CdCr2GeO6 in R3, No. 146 | PBEsol+U (remark: doubtful) | hole mass (harmonic mean over directions) 4.448 m_e
CsBrF2 in P63/mmc, No. 194 | HSE06 | volume 32.2 Å³/atom
Ti3Co2Cu2 in I4/mmm, at 9 GPa | PBEsol (remark: doubtful) | density of states within about 0.2 eV of the Fermi level 0.815 states/eV per atom | largest spin moment on one atom 0.176 μB
InAl4N2P3 in R3m, No. 160, +1% biaxial strain in the (0001) plane | HSE06 | lattice constant a 3.678 Å | lattice constant c 44.59 Å | density 3.278 g/cm³ | mean distance to the nearest neighbour 2.114 Å | shortest distance from P to its first shell of neighbours 2.301 Å | longest distance from P to its first shell of neighbours 2.533 Å
K4Na2AsBi in P-6m2 | PET-MAD-S 1.6 (machine-learned potential) | bulk modulus 14 GPa
La5Nb2O12 in C2/m | HSE06 (remark: doubtful: it includes the strain energy of another functional's geometry) | formation energy -3.43 eV/atom
Ni3N (trinickel nitride) in P6322, No. 182, -1% uniaxial strain along [11-20] | PBEsol+DMFT | largest lasting moment of a d shell in the paramagnet 0.099 μB | largest instantaneous moment of a d shell 1.073 μB | mass enhancement of the quasiparticles 1.541
Sc-Nb-Bi compound ScNbBi in I4/mmm, No. 139 | PBEsol | density of states within about 0.2 eV of the Fermi level 0.715 states/eV per atom
titanium tantalum vanadium carbide Ti2TaV3C4 in P-3m1, No. 164 | PBEsol | net magnetic moment 0.18 μB/atom
CdZn5S4Te2 in R3, No. 146 | r2SCAN | formation energy -0.80 eV/atom
Ti-Rh-In compound Ti3Rh2In3 in P-62m, No. 189 | TM | density of states within about 0.2 eV of the Fermi level 0.548 states/eV per atom
barium copper hydride Ba2CuH6 in I4/mmm, No. 139 | PBEsol | volume 12.9 Å³/atom
Cs3SbF6 in R3, No. 146, on the lattice of Rb3SbF6 | PBEsol | mean electron effective mass 1.22 m_e
Pd2Co3Pt2Ni in I-4m2, +1.5% biaxial strain in the (100) plane, other dimensions held | r2SCAN | net magnetic moment 1.10 μB/atom
ZnAl4As4S in R3m, No. 160, -3.6% biaxial strain in the (0001) plane | M05 | computed smallest direct gap 3.071 eV
Cd2Hg2ZnSe3S2 in Cm, +2% biaxial strain in the (100) plane | HSE06 | computed smallest direct gap 0.990 eV | energy relative to the unstrained cell 5.097 meV/atom | mean in-plane stress, positive in tension 1.622 GPa